Simulation summary

| compound | case | method | remark | spin-splitting energy E_singlet − E_quintet (no ZPE) [eV] |
|---|---|---|---|---|
| gaseous RhS⁺ | quintet, cation of: rhodium monosulfide | ωB97M-V//ωB97X-D3(BJ) | the singlet is spin-contaminated, so the true gap may differ much | 0.42 |